First-principles data

stishovite (SiO2) [P42/mnm], Na incorporated on the Si sublattice, with 12.5% sodium
functional: r2SCAN meta-GGA
remark: doubtful: the moment doesn't fit the electron count, so bands are partly filled on this k-mesh
total spin magnetic moment of the cell: 2.656 μ_B
maximum local spin moment: 0.444 μ_B

LuOH [R-3m]
functional: HSE06 hybrid DFT
electron effective mass: 0.70 m_0

SrPdSb [P-6m2]
functional: r2SCAN meta-GGA
lattice parameter along the a axis: 4.564 Å
lattice parameter c: 4.506 Å
volumetric mass density: 6.451 g/cm³
mean nearest-neighbor separation: 2.912 Å
shortest interatomic contact: 2.635 Å

ZnGa2O4 [Imma], neutral Zn vacancy, 28 atoms/cell
functional: TASK
total spin magnetic moment of the cell: 1.999 μ_B
maximum local spin moment: 0.240 μ_B

Mg2BiO4 [I41/amd], neutral Mg vacancy, 28-atom cell, chemical potentials of the pure elements
functional: r2SCAN meta-GGA
defect formation energy: 7.04 eV

Ti4As3 [I-43d], neutral Ti-on-As antisite, 28 atoms/cell
functional: r2SCAN meta-GGA
average DOS within approximately ±0.4 eV of the Fermi level: 0.761 states/eV per atom

Cu9ZnGa2 [P4/mmm], neutral Cu vacancy (site 1 of 4), 48-atom cell, chemical potentials of the pure elements
functional: SOGGA
remark: doubtful: it includes the strain energy of another functional's geometry
defect formation energy: 1.25 eV

TaMn2S6, Se substituting for S (next to 2 Mn and 1 Ta) in a sheet, 1 in 18
functional: DFT (PBEsol)
average DOS within approximately ±0.4 eV of the Fermi level: 0.392 states/eV per atom
spin polarisation near the Fermi level: -48.99 %
total spin magnetic moment of the cell: 14.83 μ_B
maximum local spin moment: 2.529 μ_B

HfZrSn2Se8 [P3m1], P substituting for Se (site 7 of 8), 1 in 32
functional: HSE06+D3(BJ)
computed widest gap in the density of states around E_F: 0.854 eV
computed HOMO-LUMO gap: 0.000 eV

TaNbW2S8 [P-6m2], Cl incorporated on the S sublattice (site 2 of 4), site fraction 1/24
functional: rVV10
average DOS within approximately ±0.4 eV of the Fermi level: 0.456 states/eV per atom

Rb2SiS3 [C2/m]
functional: HSE06 hybrid DFT
computed widest gap in the density of states around E_F: 3.928 eV
computed HOMO-LUMO gap: 3.928 eV

HfPdCu [P4/mmm], (110) surface, 7.1 Å film
functional: r2SCAN meta-GGA
E_surf: 1.70 J/m^2